Computed values

ωB97X-D3(BJ) gives gaseous SbCl (name: antimony monochloride) a Sb-Cl distance of 2.327 Å.